Formula  Space group  Theory  Remark  Result
Ba3Au2Sn4  C2/m, No. 12  r²SCAN  -  real part of the relative permittivity at 633 nm 2.3; Im(ε) at 633 nm 13
La5Sc4Ge4  I4/m, No. 87  r²SCAN  -  total magnetic moment per atom 0.4 μ_B/atom
Ag2BeGeSe4  I-4, No. 82  r²SCAN  -  ∂Eg/∂p 47.1 meV/GPa; calculated slope of Eg versus the natural logarithm of volume -2.80 eV; calculated slope of the minimum direct gap vs. ln(V/V0) -2.80 eV; bulk modulus −V(∂P/∂V) 59.4 GPa
PuMn2  R-3m, No. 166  r²SCAN  -  formation energy -0.1 eV/atom
α-BaCu4S3  -  r2SCAN shifted to the HSE06 gap  -  refractive index for 589 nm light polarised parallel to the a-axis 3.30; index of refraction along b at a wavelength of 589 nm 3.34; refractive index along the c axis at 589 nm 3.01
EuAtCl  Pnma, No. 62  r2SCAN+rVV10  -  Eu 5d electron count per atom (filled states) 1.2; Eu 4f electron count per atom (filled states) 7.0; mean energy of the filled europium 4f states measured from the valence band edge -0.08 eV; At 6p electron count per atom (filled states) 5.2; mean energy of the filled astatine 6p states measured from the valence band edge -3.50 eV; Cl 3p electron count per atom (filled states) 5.4
LaPdGe2  Immm, No. 71  r²SCAN  -  density of electronic states at εF 0.36 per eV per atom
Sc6SeS5  C2/m  r²SCAN  -  position of the reflectivity dip 400 nm; reflectivity at the dip 4 %
Bi2SnS4  C2/m, No. 12  r2SCAN+rVV10  -  S 3p electron count per atom (filled states) 4.7; mean energy of the filled sulfur 3p states measured from the valence band edge -3.08 eV
BaYPt2  P4/mmm, No. 123  r²SCAN  -  5d-projected local density of states at the Fermi level per eV per barium atom 0.51; 4d-projected local density of states at the Fermi level per eV per yttrium atom 0.55; 5d-projected local density of states at the Fermi level per eV per platinum atom 0.12
lithium iron nitride (Li3FeN2)  Ibam, No. 72  r²SCAN  -  hole effective mass along the c axis 3.1 m0; m*h,b 4.2 m0; mh* along a 5.0 m0
La3YSb2  Immm  r2SCAN+rVV10  -  total magnetic moment per atom 0.4 μ_B/atom
Y3MgIn3Te8  R-3m  r2SCAN+rVV10  -  4d-projected local density of states at the Fermi level per eV per yttrium atom 0.46; 5s-projected local density of states at the Fermi level per eV per indium atom 0.74; 5p-projected local density of states at the Fermi level per eV per indium atom 0.031; 5s-projected local density of states at the Fermi level per eV per tellurium atom 0.021; 5p-projected local density of states at the Fermi level per eV per tellurium atom 0.32
YNiBN  P4/nmm, No. 129  r²SCAN  -  N 2p electron count per atom (filled states) 4.1; nitrogen 2p band centre (filled states only, Fermi level at zero) -4.84 eV
BaSr2InN  P4/mmm  r2SCAN+rVV10  -  Ba 5p electron count per atom (filled states) 5.9; barium 5p band centre (filled states only, Fermi level at zero) -13.37 eV; In 5s electron count per atom (filled states) 1.7; indium 5s band centre (filled states only, Fermi level at zero) -4.96 eV; In 5p electron count per atom (filled states) 3.0; indium 5p band centre (filled states only, Fermi level at zero) -0.80 eV
Co2AgAl3  P4/mmm, No. 123  r²SCAN  metallic, and in good metals electrons carry most of the heat  electronic thermal conductivity κe at 300 K estimated using the Wiedemann-Franz law 54 W m-1 K-1; K/G 1.74; vl 6.21 km s⁻¹; transverse wave speed cT 3.54 km s⁻¹; mean sound speed 3.94 km s⁻¹; ΘD 498 K; minimum lattice thermal conductivity 1.3 W m-1 K-1
CaRu2SiC  Cmcm, No. 63  r²SCAN  -  Ru–C nearest-neighbor distance 1.84 Å; Ru–Si nearest-neighbor distance 2.47 Å; Ca–C nearest-neighbor distance 2.67 Å
InTaVO6  C2/c, No. 15  r2SCAN+U  -  K/G 2.22; vl 6.39 km s⁻¹; transverse wave speed cT 3.39 km s⁻¹; mean sound speed 3.79 km s⁻¹; ΘD 500 K; minimum lattice thermal conductivity 1.4 W m-1 K-1
C12H17N3O3  P-1, No. 2  r2SCAN+rVV10  -  C 2p electron count per atom (filled states) 2.8; mean energy of the filled carbon 2p states measured from the valence band edge -5.09 eV; H 1s electron count per atom (filled states) 0.7; mean energy of the filled hydrogen 1s states measured from the valence band edge -5.53 eV; O 2p electron count per atom (filled states) 4.5; mean energy of the filled oxygen 2p states measured from the valence band edge -3.56 eV
barite-type calcium sulphate  -  HSE  -  calculated direct gap Eg^dir 8.16 eV; bandgap calculated with spin–orbit coupling (SOC) 8.14 eV
FePd3Al4  P4/mmm, No. 123  r²SCAN  -  electric field gradient Vzz at Fe 2.43 ×10²¹ V/m²; (Vxx − Vyy)/Vzz at the Fe site 0.00
BaSrCdSb2  Cmc2_1, No. 36  r2SCAN+rVV10  -  elastic constant C11 82.0 GPa; elastic constant C12 31.0 GPa; elastic constant C13 22.8 GPa; elastic constant C22 63.0 GPa; elastic constant C23 21.8 GPa; elastic constant C33 38.7 GPa
La4AgSiN  Cmcm, No. 63  r²SCAN  -  formation energy -0.7 eV/atom
Tl2LaNpSe4  P2/m, No. 10  r2SCAN+rVV10  -  average QTAIM atomic volume of Tl 31.8 Å3; average QTAIM atomic volume of La 22.1 Å3; average QTAIM atomic volume of Np 22.5 Å3; average QTAIM atomic volume of Se 34.7 Å3